DFT results

formula	functional	E$_{bind}$ [meV/Å²]	interlayer spacing [Å]	interfacial dipole shift [eV]
CdBr$_2$/WSi$_2$N$_4$ van der Waals heterostructure	r2SCAN+rVV10	14.7	3.37	0.0351